Computed values

zircon-type hafnium silicate, Co replacing Hf, net spin moment: 5 μB for charge 0, 4 μB for charge -1 | HSE (remark: such values missed their lab check) | emission linewidth at 0 K for electron capture by the 0 charge state: 0.60 eV
a-InGaZnO (In:Ga:Zn = 3:1:1), O atom (of those within 4 Å) whose 1s level changes most at an O vacancy (charge 0) | HSE06 on r2SCAN geometries (remark: such values missed their lab check; a learned potential made the glass; some sites may ionize in a larger cell; some sites aren't minima in HSE06; some sites include a lasting rearrangement of the glass) | average of abs(C_Q) for oxygen-17 over the 6 sites where it is bound to 3 In: 5.25 MHz | average magnitude of C_Q = e²qQ/h for ¹⁷O over the 4 sites with a bonding environment of 3 In and 1 Ga: 2.58 MHz | average absolute quadrupolar coupling constant C_Q of O-17, 3 sites bonded to 1 In, 1 Ga and 2 Zn: 2.97 MHz
near-interfacial V_O in an amorphous La2O3/SiO2 bilayer, both layers amorphous, z = 4.4 Å into a-SiO2 (z = 0 at interface 1), bonding neighbors: 2 Si | r²SCAN (remark: one site in one model; includes a wider rearrangement of the stack; not converged with the cell's size; an unsure charge correction; the same calculation in HSE06 missed its lab check) | +2/+1 CTL referenced to the VBM of amorphous La2O3: 1.28 eV | +1/0 CTL referenced to the VBM of amorphous La2O3: 1.92 eV
F_O defect in a-Ga-Zn-O (Ga/Zn = 1/5), O site, originally CN = 4 with r(O–Zn) = 1.93, 1.95, 1.95, 2.02 Å | HISS (remark: a learned potential made the glass; not checked against measurements; one site in one model) | Fermi level, counted upwards from the conduction band minimum, at which the ion takes two electrons and parts into a neutral O vacancy and a distant ion (charge +1): -0.32 eV
bare monoclinic ZrO2(-111), surface Zr atom (bonded to 6 O, and to S of the adsorbate; 1.1 Å below the adsorbate-free surface's top heavy atom) beside intact adsorbed MeSH, coverage 0.75 per nm² | PBEsol ΔSCF on r2SCAN+rVV10 geometries (remark: its lab check passed, but had no case like this; at best metastable, as a reacted form is lower; less sure for a transition metal in a compound) | Zr 3d5/2 relative binding energy (substrate line set to zero): 0.06 eV
a-InGaZnO (In:Ga:Zn = 5:1:3), O atom (neighbours Ga at 1.85 Å (which has 4 O), In at 2.15 Å (6 O), In at 2.20 Å (5 O)), undefected host, quenched structure no. 5, broadening width 1 eV, energies corrected to reproduce the experimental peak in ZnO | LAK with a full core hole on r2SCAN geometries (remark: not checked against measurements; a learned potential made the glass) | oxygen K-edge photoabsorption cross section at peak 1 of 2: 0.90 Mb | absolute height of the 2nd of 2 peaks in the oxygen K-edge absorption spectrum: 0.93 Mb
Pca2_1 HfO2 (111) slab in vacuum (6 cation layers), P ∥ c, 1 OH⁻ (positive face) and 1 H⁺ (negative face) per 45 Å² cell, with 2 Gd in place of Hf and 1 missing O, dopants in the +P face's outermost cation layer | r2SCAN on r2SCAN+rVV10 geometries (remark: not checked against measurements; includes a lasting rearrangement of the host; sensitive to the arrangement of H) | change in vacuum-level offset upon doping (positive-polarization face minus negative-polarization face): -0.91 eV
OH adsorbed on Mo(321) precovered with 5.4 I per nm², 1.11 nm² cell | optB88-vdW//rev-vdW-DF2 (remark: the same calculation in rev-vdW-DF2 missed its lab check on clean surfaces) | formation energy relative to H2O(g) and H2(g): -1.15 eV | change in adsorption energy relative to the clean surface (positive = weaker binding): 0.71 eV
Ti substituting for Ni at the Σ3 (111)[1-10] symmetric tilt grain boundary in CsCl-type NiAl, GB solute coverage = 1.76 atoms nm⁻² | r2SCAN + Landauer transport (remark: this method missed its lab check on pure metals' clean boundaries; may not be converged) | ΔγGB (specific resistance change from the clean GB): 0.564 fΩ m² | AR: 1.26 fΩ m² | mean probability of electron backscattering at the interface: 57.7 % | ballistic Landauer conductance per unit area: 0.4567 ×10¹⁵ S/m²
clean Rh(111), band of the antisymmetric Rh-C stretch of C bonded to O and three Rh (mixed with the skeletal bend at C bonded to O and three Rh; skeletal bend at Rh bonded to C and 9 Rh; 2 modes per cell) at the reacting site after the step CoCp(CO)2 → Co(C5H5)(CO)* + CO*, in-plane cell area of 1.0 nm² | GGA-PBEsol (remark: not checked against measurements; the product may have lower forms) | integrated IR absorption intensity per cell, polarised along the surface normal: 0.0 km/mol
reaction Cu(P(CH3)3)Cp(g) + 1/2 HCOOH(g) → Cu(s) + CpH(g) + P(CH3)3(g) + 1/2 CO2(g) | CCSD(T) with measured sublimation enthalpies | enthalpy of reaction at 298 K: 0.19 eV
bare Ta(110), surface Ta atom (bonded to 10 Ta, and to O of the adsorbate; 0.2 Å above the adsorbate-free surface's top heavy atom; one of 2 alike) beside intact adsorbed acetylacetone (enol), coverage 0.81 per nm² | r2SCAN on r2SCAN+rVV10 geometries | atoms-in-molecules (AIM) charge on Ta in the ground state: 0.23 e | Bader charge on Ta in the core-hole state, including the charge of the hole: -0.46 e